Relaxed structures from a DFT study of S on Ge's site at the 90° Shockley partial in Ge (Fd-3m)

They can include metastable forms and reference structures, such as a clean host or a free molecule. Learned potentials proposed many of the starting structures, and made any amorphous part.

The defect in the dipole's cell (Ge575S, charge -1, net moment 1 μB), relaxed in r2SCAN:
576
Lattice="19.6782 -19.7375 0.0104 21.9969 19.7375 -0.0297 0 0 16.0607" pbc="T T T"
Ge 20.503 -16.856 0.027
Ge 22.784 -16.02 0.02
Ge 15.732 -13.569 0.022
Ge 22.692 -13.563 0.012
Ge 18.05 -12.739 0.019
Ge 24.97 -12.699 0.005
Ge 11.009 -10.308 0.021
Ge 18.02 -10.27 0.012
Ge 24.939 -10.259 -0.002
Ge 20.342 -9.449 0.006
Ge 20.375 -6.985 0.004
Ge 15.731 -6.158 0.002
Ge 22.7 -6.16 -0.003
Ge 29.548 -6.233 -0.007
Ge 8.611 -6.149 0.013
Ge 8.526 -3.671 0.002
Ge 15.835 -3.688 0
Ge 22.814 -3.698 -0.005
Ge 36.274 -3.74 0.043
Ge 31.845 -3.007 0.002
Ge 3.824 -2.88 0.029
Ge 18.208 -2.876 -0.002
Ge 18.529 -0.423 0.005
Ge 38.202 -0.427 0.036
Ge 35.511 2.83 0.024
Ge 7.675 2.917 -0.003
Ge 21.161 2.871 -0.003
Ge 14.36 3.023 0.013
Ge 23.512 3.695 -0.003
Ge 37.818 3.701 0.006
Ge 16.662 3.773 -0.001
Ge 30.672 6.036 0.013
Ge 16.719 6.21 0.001
Ge 23.616 6.158 -0.004
Ge 33.008 6.921 0.002
Ge 19.026 7.014 -0.004
Ge 25.961 6.961 0.001
Ge 25.985 9.433 -0.001
Ge 19.042 9.463 0.002
Ge 28.321 10.244 0.012
Ge 14.445 10.283 0.014
Ge 21.348 10.286 -0.006
Ge 14.407 12.724 0.045
Ge 21.308 12.744 -0.002
Ge 28.29 12.727 0
Ge 16.691 13.553 0.01
Ge 23.615 13.564 -0.005
Ge 23.516 16.024 0
Ge 18.862 16.853 0.012
Ge 3.495 -0.415 0.093
Ge 1.129 0.415 0.052
Ge 7.951 0.448 0.077
Ge 35.83 0.364 0.106
Ge 30.653 3.515 0.061
Ge 13.923 0.645 0.272
Ge 11.605 0.651 1.306
Ge 11.044 3.005 1.841
Ge 12.196 -6.086 1.945
Ge 12.233 -3.579 1.876
Ge 24.369 0.395 1.932
Ge 8.717 7.074 1.934
Ge 17.041 -16.851 2.038
Ge 19.336 -16.015 2.034
Ge 19.235 -13.557 2.024
Ge 26.126 -13.525 1.998
Ge 14.52 -12.78 2.03
Ge 21.536 -12.731 2.017
Ge 14.51 -10.289 2.016
Ge 21.502 -10.273 2.011
Ge 28.376 -10.241 1.975
Ge 16.846 -9.455 2.022
Ge 30.69 -9.48 1.993
Ge 9.841 -9.446 2.029
Ge 23.805 -9.438 2.008
Ge 30.672 -7.059 1.996
Ge 16.879 -6.977 2.021
Ge 23.835 -6.986 2.004
Ge 9.843 -6.934 2.015
Ge 19.223 -6.163 2.014
Ge 26.144 -6.168 1.993
Ge 32.923 -6.159 2.047
Ge 5.031 -3.692 2.04
Ge 19.333 -3.696 2.015
Ge 26.252 -3.716 1.989
Ge 21.683 -2.871 2
Ge 28.566 -2.904 2.01
Ge 7.353 -2.829 2.048
Ge 14.678 -2.816 1.985
Ge 35.16 -2.844 2.047
Ge 29.119 -0.486 1.966
Ge 21.987 -0.417 1.986
Ge 17.492 0.427 2.032
Ge 39.352 0.421 2.012
Ge 4.265 2.887 2.021
Ge 17.721 2.885 2.009
Ge 24.677 2.85 1.989
Ge 27.079 3.623 1.987
Ge 34.215 3.564 2.027
Ge 20.045 3.709 2.004
Ge 6.51 3.77 1.982
Ge 13.273 3.903 1.994
Ge 27.141 6.106 1.993
Ge 34.185 6.068 2.012
Ge 20.147 6.167 2.002
Ge 13.298 6.309 2.004
Ge 29.509 6.886 2.033
Ge 22.469 6.994 2
Ge 15.605 7.05 2.006
Ge 29.515 9.4 2.013
Ge 15.602 9.481 2.012
Ge 22.499 9.457 2.002
Ge 17.897 10.295 2.006
Ge 24.822 10.275 2.002
Ge 17.852 12.74 2.01
Ge 24.793 12.743 2.004
Ge 20.142 13.565 2.005
Ge 27.115 13.574 2.006
Ge 20.037 16.017 2.006
Ge 22.32 16.85 2.002
Ge 22.004 19.313 2.012
Ge 32.903 -3.695 2.12
Ge 15.178 -0.383 2.08
Ge 34.493 -0.448 2.058
Ge 4.669 0.434 2.099
Ge 31.839 2.658 2.078
Ge 7.084 -0.357 2.203
Ge 31.681 0.143 2.425
Ge 11.741 -0.356 3.61
Ge 11.129 -2.765 3.911
Ge 27.78 0.329 3.872
Ge 35.874 0.383 3.927
Ge 9.888 3.857 3.862
Ge 9.874 6.282 3.917
Ge 20.511 -16.851 4.042
Ge 22.79 -16.011 4.037
Ge 15.743 -13.569 4.033
Ge 22.69 -13.559 4.026
Ge 18.059 -12.739 4.031
Ge 24.977 -12.728 4.016
Ge 11.008 -10.309 4.034
Ge 18.027 -10.275 4.024
Ge 24.938 -10.284 4.011
Ge 20.347 -9.453 4.019
Ge 27.23 -9.463 3.992
Ge 13.335 -9.43 4.014
Ge 20.38 -6.992 4.015
Ge 27.231 -7.037 4.001
Ge 13.35 -6.924 3.989
Ge 29.539 -6.3 4.007
Ge 22.699 -6.161 4.01
Ge 8.682 -6.061 4.034
Ge 15.713 -6.128 4.026
Ge 29.558 -3.897 4.007
Ge 22.811 -3.704 4.002
Ge 36.299 -3.733 4.028
Ge 15.789 -3.646 4.032
Ge 8.668 -3.537 4.027
Ge 3.796 -2.889 4.037
Ge 18.184 -2.86 4.023
Ge 25.136 -2.883 3.989
Ge 3.469 -0.424 4.045
Ge 25.428 -0.433 3.955
Ge 38.239 -0.42 4.008
Ge 1.138 0.422 4.028
Ge 20.875 0.418 4.02
Ge 28.206 2.769 4.018
Ge 35.522 2.839 4.021
Ge 14.296 2.911 3.977
Ge 21.171 2.873 4.006
Ge 7.623 3.017 4.017
Ge 16.607 3.718 4.01
Ge 23.523 3.695 3.99
Ge 37.828 3.705 4.013
Ge 16.697 6.174 4.009
Ge 23.626 6.163 3.999
Ge 33.003 6.919 4.018
Ge 19.008 6.991 4.007
Ge 25.975 6.97 3.993
Ge 12.161 7.08 4.007
Ge 19.032 9.444 4.006
Ge 12.151 9.5 4.01
Ge 26.004 9.451 4.001
Ge 14.45 10.295 4.01
Ge 21.338 10.273 4.009
Ge 28.345 10.281 4.008
Ge 14.418 12.731 4.02
Ge 21.299 12.731 4.01
Ge 28.338 12.782 4.005
Ge 16.701 13.56 4.016
Ge 23.604 13.554 4.009
Ge 23.497 16.013 4.007
Ge 18.884 16.857 4.012
Ge 18.502 -0.405 4.078
Ge 14.036 0.448 4.06
Ge 30.664 3.479 4.096
Ge 30.669 6.013 4.061
Ge 31.762 -2.951 4.195
Ge 8.051 0.628 4.305
Ge 31.24 -0.599 4.811
Ge 10.36 0.641 5.346
Ge 28.922 -0.632 5.788
Ge 10.924 2.984 5.87
Ge 19.23 -13.564 6.043
Ge 26.124 -13.51 6.038
Ge 14.557 -12.738 6.037
Ge 21.532 -12.739 6.037
Ge 14.529 -10.261 6.02
Ge 21.493 -10.283 6.03
Ge 28.385 -10.256 5.994
Ge 23.795 -9.456 6.019
Ge 30.684 -9.456 6.027
Ge 9.837 -9.448 6.04
Ge 16.861 -9.443 6.029
Ge 16.89 -6.974 6.022
Ge 23.814 -7.008 6.019
Ge 30.681 -7.036 6.032
Ge 9.842 -6.942 6.038
Ge 19.232 -6.163 6.021
Ge 26.117 -6.202 6.008
Ge 12.19 -6.091 6.012
Ge 26.179 -3.767 6.009
Ge 5.014 -3.715 6.033
Ge 19.343 -3.701 6.017
Ge 12.219 -3.587 5.987
Ge 28.478 -3.012 5.99
Ge 21.691 -2.871 6.009
Ge 35.178 -2.899 6.04
Ge 7.315 -2.825 6.024
Ge 21.997 -0.419 6.011
Ge 34.95 -0.425 6.011
Ge 24.337 0.416 5.969
Ge 39.39 0.42 6.005
Ge 4.27 2.899 6.035
Ge 17.708 2.88 6.021
Ge 24.65 2.869 6.004
Ge 13.235 3.747 5.993
Ge 20.041 3.701 6.011
Ge 27.029 3.667 5.991
Ge 34.325 3.67 6.045
Ge 6.521 3.792 6.045
Ge 27.12 6.139 6.009
Ge 34.236 6.143 6.025
Ge 13.268 6.193 5.997
Ge 20.144 6.164 6.013
Ge 29.478 6.936 6.024
Ge 8.733 7.049 5.953
Ge 15.57 7.01 6.01
Ge 22.471 6.983 6.009
Ge 22.498 9.446 6.013
Ge 29.503 9.431 6.019
Ge 15.584 9.455 6.014
Ge 17.89 10.264 6.011
Ge 24.822 10.261 6.011
Ge 17.856 12.708 6.007
Ge 24.787 12.729 6.012
Ge 20.142 13.56 6.016
Ge 27.107 13.554 6.013
Ge 20.049 16.016 6.016
Ge 22.334 16.851 6.02
Ge 22.061 19.322 6.022
Ge 17.031 -16.857 6.056
Ge 19.33 -16.024 6.052
Ge 32.977 -6.249 6.066
Ge 32.96 -3.83 6.108
Ge 14.632 -2.812 6.066
Ge 6.802 -0.386 6.133
Ge 4.498 0.43 6.078
Ge 17.323 0.434 6.089
Ge 32.012 2.776 6.138
Ge 14.897 -0.344 6.2
Ge 32.67 0.378 6.475
Ge 10.226 -0.389 7.625
Ge 27.873 0.347 7.827
Ge 10.848 -2.803 7.919
Ge 25.475 -0.427 7.946
Ge 9.89 3.841 7.911
Ge 22.698 -13.558 8.044
Ge 24.976 -12.692 8.037
Ge 18.021 -10.269 8.043
Ge 24.947 -10.25 8.03
Ge 13.343 -9.454 8.029
Ge 20.342 -9.449 8.037
Ge 27.248 -9.432 8.001
Ge 13.376 -6.965 8.003
Ge 20.37 -6.986 8.035
Ge 27.267 -6.992 8.013
Ge 15.73 -6.157 8.032
Ge 22.693 -6.162 8.026
Ge 29.574 -6.19 8.032
Ge 8.609 -6.147 8.043
Ge 36.325 -3.79 8.017
Ge 8.524 -3.67 8.034
Ge 15.833 -3.686 8.03
Ge 22.796 -3.7 8.025
Ge 29.61 -3.745 8.03
Ge 18.206 -2.874 8.025
Ge 25.124 -2.876 8.009
Ge 18.529 -0.421 8.031
Ge 38.349 -0.431 8.032
Ge 20.866 0.42 8.004
Ge 36.042 0.373 8.015
Ge 28.201 2.808 7.976
Ge 7.673 2.916 8.028
Ge 21.158 2.874 8.022
Ge 14.361 3.022 8.042
Ge 30.618 3.589 8.042
Ge 23.509 3.698 8.015
Ge 37.832 3.707 8.044
Ge 16.662 3.776 8.024
Ge 30.648 6.086 8.031
Ge 16.718 6.215 8.022
Ge 23.613 6.16 8.022
Ge 9.866 6.263 7.961
Ge 32.999 6.932 8.025
Ge 12.165 7.037 8.001
Ge 19.027 7.013 8.022
Ge 25.958 6.965 8.02
Ge 25.983 9.436 8.025
Ge 12.159 9.457 8.004
Ge 19.043 9.462 8.024
Ge 28.319 10.245 8.033
Ge 14.459 10.255 8.035
Ge 21.35 10.282 8.022
Ge 21.31 12.739 8.023
Ge 28.289 12.727 8.027
Ge 16.719 13.514 8.017
Ge 23.618 13.56 8.024
Ge 23.52 16.02 8.026
Ge 18.898 16.838 8.028
Ge 20.512 -16.854 8.061
Ge 22.791 -16.016 8.053
Ge 15.737 -13.564 8.052
Ge 18.055 -12.736 8.051
Ge 11.007 -10.299 8.051
Ge 31.923 -2.979 8.143
Ge 3.827 -2.883 8.059
Ge 3.507 -0.416 8.131
Ge 1.15 0.417 8.094
Ge 7.945 0.447 8.11
Ge 35.532 2.816 8.055
Ge 14.435 12.683 8.058
Ge 13.927 0.644 8.302
Ge 32.514 -0.651 8.703
Ge 11.607 0.65 9.335
Ge 34.781 -0.633 9.841
Ge 12.233 -3.577 9.907
Ge 28.742 -0.447 9.937
Ge 11.046 3.002 9.871
Ge 26.124 -13.53 10.029
Ge 21.537 -12.732 10.048
Ge 14.499 -10.3 10.045
Ge 21.501 -10.274 10.041
Ge 28.374 -10.252 10.004
Ge 30.687 -9.5 10.019
Ge 23.803 -9.439 10.038
Ge 30.678 -7.084 10.02
Ge 23.828 -6.987 10.033
Ge 9.842 -6.93 10.046
Ge 19.215 -6.168 10.044
Ge 26.137 -6.169 10.019
Ge 12.196 -6.083 9.976
Ge 19.321 -3.7 10.046
Ge 26.224 -3.715 10.016
Ge 35.223 -3.025 10.048
Ge 21.668 -2.872 10.031
Ge 28.536 -2.914 10.04
Ge 14.678 -2.814 10.016
Ge 21.956 -0.416 10.018
Ge 24.322 0.409 9.963
Ge 17.723 2.891 10.038
Ge 24.657 2.86 10.017
Ge 34.171 3.521 10.04
Ge 27.051 3.644 10.01
Ge 20.047 3.71 10.035
Ge 6.51 3.765 10.015
Ge 13.275 3.899 10.024
Ge 34.158 6.046 10.031
Ge 27.128 6.124 10.023
Ge 20.146 6.17 10.034
Ge 13.301 6.304 10.033
Ge 15.61 7.04 10.036
Ge 22.47 6.992 10.032
Ge 8.716 7.065 9.964
Ge 29.507 9.417 10.044
Ge 15.611 9.466 10.043
Ge 22.497 9.456 10.035
Ge 17.904 10.284 10.036
Ge 24.822 10.272 10.034
Ge 17.864 12.726 10.038
Ge 24.79 12.741 10.038
Ge 20.151 13.557 10.036
Ge 27.114 13.57 10.038
Ge 20.053 16.007 10.033
Ge 22.331 16.846 10.035
Ge 17.051 -16.855 10.07
Ge 19.343 -16.015 10.068
Ge 19.235 -13.557 10.055
Ge 14.502 -12.798 10.056
Ge 16.837 -9.464 10.052
Ge 9.837 -9.44 10.059
Ge 16.871 -6.983 10.052
Ge 32.969 -6.3 10.1
Ge 32.963 -3.887 10.127
Ge 5.029 -3.696 10.074
Ge 7.351 -2.83 10.08
Ge 15.183 -0.382 10.112
Ge 4.667 0.431 10.141
Ge 17.499 0.431 10.063
Ge 39.379 0.42 10.057
Ge 31.696 2.771 10.114
Ge 4.266 2.884 10.054
Ge 29.492 6.912 10.061
Ge 22.024 19.31 10.058
Ge 7.082 -0.359 10.239
Ge 31.03 0.374 10.278
Ge 11.744 -0.356 11.64
Ge 11.129 -2.765 11.942
Ge 35.779 0.35 11.932
Ge 9.889 3.852 11.892
Ge 9.873 6.275 11.947
Ge 24.975 -12.732 12.046
Ge 24.934 -10.288 12.041
Ge 20.34 -9.46 12.049
Ge 27.225 -9.47 12.019
Ge 13.332 -9.433 12.044
Ge 20.371 -6.998 12.045
Ge 27.222 -7.044 12.025
Ge 13.348 -6.926 12.019
Ge 29.531 -6.318 12.019
Ge 22.69 -6.165 12.038
Ge 29.553 -3.917 12.021
Ge 22.794 -3.708 12.032
Ge 25.113 -2.883 12.019
Ge 25.347 -0.426 12.004
Ge 38.184 -0.435 12.007
Ge 27.665 0.37 11.959
Ge 35.487 2.82 12.029
Ge 14.297 2.912 12.009
Ge 21.17 2.874 12.042
Ge 7.624 3.013 12.048
Ge 16.61 3.719 12.044
Ge 23.523 3.696 12.033
Ge 37.809 3.683 12.034
Ge 16.698 6.174 12.046
Ge 23.625 6.164 12.036
Ge 32.995 6.916 12.046
Ge 19.008 6.993 12.043
Ge 25.973 6.97 12.035
Ge 12.161 7.07 12.037
Ge 19.03 9.448 12.047
Ge 12.152 9.486 12.038
Ge 26.002 9.451 12.038
Ge 21.337 10.273 12.045
Ge 28.343 10.282 12.048
Ge 21.297 12.732 12.05
Ge 28.337 12.782 12.041
Ge 23.602 13.552 12.045
Ge 23.494 16.01 12.047
Ge 18.902 16.849 12.041
Ge 20.511 -16.854 12.076
Ge 22.79 -16.014 12.07
Ge 15.725 -13.586 12.059
Ge 22.689 -13.563 12.057
Ge 18.046 -12.752 12.06
Ge 11.004 -10.31 12.062
Ge 18.019 -10.285 12.054
Ge 8.681 -6.061 12.066
Ge 15.71 -6.13 12.058
Ge 36.339 -3.779 12.076
Ge 15.787 -3.647 12.064
Ge 8.668 -3.538 12.059
Ge 31.784 -3.023 12.102
Ge 3.794 -2.892 12.074
Ge 18.181 -2.859 12.057
Ge 3.462 -0.427 12.09
Ge 18.502 -0.405 12.116
Ge 1.126 0.418 12.083
Ge 14.04 0.449 12.092
Ge 20.877 0.419 12.066
Ge 28.157 2.802 12.053
Ge 30.644 6.063 12.102
Ge 14.463 10.247 12.059
Ge 14.444 12.667 12.083
Ge 16.717 13.521 12.057
Ge 30.601 3.555 12.164
Ge 8.055 0.625 12.337
Ge 31.189 -0.668 12.48
Ge 10.364 0.64 13.377
Ge 28.956 -0.638 13.757
Ge 10.926 2.983 13.902
Ge 14.521 -10.273 14.049
Ge 28.381 -10.261 14.021
Ge 23.792 -9.458 14.047
Ge 23.811 -7.008 14.045
Ge 26.115 -6.199 14.031
Ge 12.19 -6.093 14.043
Ge 26.177 -3.76 14.028
Ge 19.342 -3.703 14.05
Ge 12.219 -3.588 14.018
Ge 28.482 -3.018 13.999
Ge 21.692 -2.872 14.047
Ge 13.236 3.747 14.026
Ge 20.042 3.701 14.047
Ge 13.268 6.193 14.032
Ge 20.144 6.164 14.049
Ge 8.732 7.045 13.981
Ge 22.471 6.983 14.046
Ge 22.498 9.446 14.049
Ge 24.822 10.261 14.048
Ge 24.786 12.729 14.047
Ge 27.107 13.554 14.048
Ge 17.01 -16.864 14.082
Ge 19.315 -16.034 14.078
Ge 19.221 -13.572 14.071
Ge 26.122 -13.513 14.068
Ge 14.545 -12.756 14.066
Ge 21.525 -12.745 14.065
Ge 21.489 -10.286 14.059
Ge 9.838 -9.452 14.073
Ge 16.855 -9.452 14.059
Ge 30.683 -9.466 14.051
Ge 16.888 -6.98 14.053
Ge 30.668 -7.048 14.05
Ge 9.842 -6.944 14.069
Ge 32.964 -6.26 14.087
Ge 19.23 -6.166 14.052
Ge 32.951 -3.834 14.065
Ge 5.013 -3.716 14.068
Ge 35.18 -2.935 14.064
Ge 7.315 -2.826 14.056
Ge 14.631 -2.812 14.098
Ge 34.928 -0.479 14.063
Ge 22.003 -0.42 14.063
Ge 32.614 0.298 14.119
Ge 4.502 0.429 14.111
Ge 17.323 0.434 14.125
Ge 24.349 0.412 14.054
Ge 39.284 0.403 14.056
Ge 31.973 2.746 14.145
Ge 4.271 2.897 14.066
Ge 17.708 2.879 14.056
Ge 24.65 2.867 14.051
Ge 34.298 3.642 14.067
Ge 27.029 3.662 14.06
Ge 6.521 3.79 14.075
Ge 27.12 6.135 14.054
Ge 34.219 6.123 14.05
Ge 29.478 6.935 14.088
Ge 15.572 7.002 14.055
Ge 15.587 9.445 14.072
Ge 29.502 9.43 14.064
Ge 17.886 10.269 14.058
Ge 17.85 12.717 14.07
Ge 20.136 13.566 14.057
Ge 20.038 16.024 14.066
Ge 22.324 16.853 14.059
Ge 21.996 19.318 14.059
Ge 6.805 -0.386 14.165
Ge 14.896 -0.344 14.233
Ge 10.23 -0.39 15.655
Ge 10.849 -2.804 15.95
S 31.623 -0.707 15.917
Ge 28.045 0.286 15.93
Ge 9.891 3.844 15.942
Ge 27.238 -9.446 16.029
Ge 13.376 -6.968 16.033
Ge 27.243 -7.012 16.039
Ge 29.556 -3.805 16.041
Ge 25.148 -2.872 16.045
Ge 25.58 -0.434 15.997
Ge 20.868 0.418 16.047
Ge 28.232 2.764 16.023
Ge 9.865 6.267 15.992
Ge 12.163 7.044 16.033
Ge 12.154 9.465 16.038
Ge 13.344 -9.458 16.059
